DFT results

δ′-NbN (P63/mmc), +1.5% uniaxial strain along [1-100] | DFT (PBEsol) | minimum optical phonon frequency ω_min at the Γ point (imaginary modes negative): 168.4 cm^-1
CsC4N3 (P-1) | AM05 | electron band mass: 5.09 mₑ
MgCd2ZnTe4 (I-4) | DFT (PBEsol) (remark: without LO-TO splitting) | maximum zone-center phonon frequency (no LO-TO splitting): 254 cm^-1
1T-manganese diselenide (P-3m1, trigonal) | vdW-DF-cx | net magnetization: 0.96 μ_B/atom; vs experiment: MnSe2 (P-3m1): saturation moment per atom = 1.3 μB (monolayer, film, approximate, MBE-grown on GaSe-seeded GaAs)
cadmium metaborate (Cccm, orthorhombic), +1.6% [100] uniaxial strain | r2SCAN meta-GGA | a: 4.099 Å | lattice parameter b: 8.039 Å | lattice constant c: 8.054 Å | ρ: 4.956 g/cc | average nearest-neighbor distance ⟨d_NN⟩: 1.613 Å | minimum first-shell distance around B: 1.471 Å
AgBS2 (I-42d, tetragonal), -3% equibiaxial strain in (001), other strain components zero | M06-HF | calculated lowest direct bandgap: 7.729 eV
rhombohedral germanium telluride, +0.75% shear deformation between [0001] and [1-100] | AM05 | calculated band gap E_g: 0.41 eV; vs experiment: unstrained GeTe (R3m): optical gap = 0.8 eV (crystalline, approximate absorption edge, probably Burstein-shifted above the true gap)
SnSi2 (I-4m2, tetragonal), (001) in-plane biaxial strain of +1% | r2SCAN meta-GGA | a: 4.149 Å | lattice constant c: 17.37 Å | ρ: 3.886 g/cc | average nearest-neighbor distance ⟨d_NN⟩: 2.504 Å | minimum first-shell distance around Si: 2.431 Å | first-shell Si bond distance (max.): 2.586 Å
AgZn2AlTe4 (I-42m) | DFT (PBEsol) | minimum optical phonon frequency ω_min at the Γ point (imaginary modes negative): 42.26 cm^-1
ordered Rb2Se0.5Te0.5 (R-3m, rhombohedral), (11-20) in-plane biaxial strain of -3.6% | r2SCAN meta-GGA | minimum optical phonon frequency ω_min at the Γ point (imaginary modes negative): 31.94 cm^-1 | average high-frequency dielectric constant: 3.195 | directionally averaged long-wavelength refractive index: 1.788
CsCl2 (I4/mmm, tetragonal), -1.5% [100] uniaxial strain | MACE-MPA-0 (machine-learned potential) | E_strained − E_unstrained: 0.387 meV per atom | axial stress under uniaxial loading (tensile positive): -0.168 GPa
Pb5CdS5Se (P3m1, trigonal), -1% [0001] uniaxial strain | HSE06 hybrid DFT | average strain perpendicular to the loading direction: 0.333 %
K2NiF4-type dicalcium silicate, +1.5% shear deformation between [001] and [100] | HSE06 hybrid DFT | calculated band gap E_g: 6.14 eV
W2VS5Te (Cm, monoclinic) | MS1 | calculated band gap E_g: 0.00 eV
nickel(II) oxide (R-3m, rhombohedral), -2.25% [11-20] uniaxial strain, lateral dimensions fixed | r2SCAN meta-GGA | maximum zone-centre vibrational frequency of the computational cell: 534.7 cm^-1 | largest local spin magnetic moment μ_spin: 1.583 μ_B | E_strained − E_unstrained: 5.171 meV per atom | axial stress under uniaxial loading (tensile positive): -8.338 GPa; vs experiment: unstrained NiO (rhombohedral, R-3m): ordered moment = 2 μB (for Ni, neutron diffraction)
Mg2HgSTe2 (Imm2, orthorhombic) | evGW0@r2SCAN | calculated band gap E_g: 2.20 eV
CaZr2Pt2 (I4/mmm, tetragonal) | PET-OMat-S (machine-learned potential) | V/N: 23.4 A^3/atom
Cu6SnWSe4S4 (Imm2, orthorhombic), (010) in-plane biaxial strain of +2.4% | HSE06 hybrid DFT (remark: without LO-TO splitting) | maximum zone-center phonon frequency (no LO-TO splitting): 442 cm^-1
ordered Ga0.75Al0.25P0.5Sb0.5 (R3m, rhombohedral), -2.4% [11-20] uniaxial strain | CAM-B3LYP+SOC | E_strained − E_unstrained: 5.618 meV per atom | axial stress under uniaxial loading (tensile positive): -3.121 GPa
FePtNi (I4mm, tetragonal), (110) in-plane biaxial strain of +0.8% | MS1 | DOS within ~0.2 eV of E_F: 0.607 states/eV per atom | average electron speed at the Fermi level: 5.174 10⁵ m/s | degree of spin polarisation around E_F: -41.39 % | largest local spin magnetic moment μ_spin: 3.060 μ_B | E_strained − E_unstrained: 1.200 meV per atom | mean in-plane stress (negative in compression): 1.964 GPa
barium hexafluoroiridate(IV) (R-3m, rhombohedral), (11-20) in-plane biaxial strain of -0.75% | r2SCAN meta-GGA (remark: doubtful: the cells may be in different spin or electronic states, so their differences needn't come from the stated change) | lattice strain Δd/d_0 of the (11-20) planes: 1.152 %
Zr2VRe (R-3m) | r2SCAN meta-GGA | DOS within ~0.4 eV of E_F: 0.605 states/eV per atom | VRH shear modulus G: 68.56 GPa | modulus of elasticity (Hill average): 179.2 GPa | stiffness matrix element C11: 243.3 GPa | stiffness matrix element C12: 111.0 GPa | stiffness matrix element C13: 111.0 GPa
NiAu (P4/nmm, tetragonal), at 2 gigapascals | DFT-LDA | DOS within ~0.2 eV of E_F: 1.183 states/eV per atom | average electron speed at the Fermi level: 2.190 10⁵ m/s | degree of spin polarisation around E_F: -58.79 % | largest local spin magnetic moment μ_spin: 0.449 μ_B
CsHTe (P21/m, monoclinic) | HSE06 hybrid DFT | calculated lowest direct bandgap: 3.386 eV